Computed values

tetragonal Ba₂IrO₄ (space group I4/mmm, no. 139) by DFT (PBE) → electronic density of states near the Fermi level (within about 0.4 eV) 0.461 states/eV per atom
L12 Fe₃Pt (space group Pm-3m, no. 221), (111)-oriented surface, 4.2 Å slab by WC → electronic density of states near the Fermi level (within about 0.2 eV) 1.269 states/eV per atom, near-E_F spin polarization -63.08 %, maximum local spin moment 2.709 μB
monoclinic Zn₂Cd₂S₂SeTe (space group Pm, no. 6) by mBJ → m_h* (harmonic average over directions) 0.454 m0
cubic ScAl₃N₄ (space group Pm-3m, no. 221), neutral N-site vacancy (V(N)) (next to 4 Al and 2 Sc), 32-atom supercell by DFT (r2SCAN) → avg. 1NN radial relaxation around the defect (+ outward, − inward) 0.011 angstrom, maximum displacement of a host atom from its unrelaxed position 0.194 angstrom
orthorhombic ZrSi₂ (space group Fddd, no. 70), (110)-oriented surface, 6.6 Å slab by DFT (r2SCAN) → work function 3.89 eV [experiment: ZrSi2 (Cmcm): work function = 3.95 eV]
tetragonal AgAlTe₂ (space group I-42d, no. 122), Hg on the Ag site (Hg(Ag)), Hg doping level: 12.5% by vdW-DF (remark: doubtful) → total spin magnetic moment of the cell 0.437 μB, maximum local spin moment 0.121 μB
tetragonal Co₂P (space group I4/mmm, no. 139), neutral Co-site vacancy (V(Co)), +1.5% biaxial (001) strain, 24-atom supercell, Co-rich conditions by r²SCAN+rVV10 → formation enthalpy 1.40 eV
orthorhombic PtNiAl₂ (space group Pmn2₁, no. 31) by DFT (PBE) → ΔH_f -0.74 eV atom⁻¹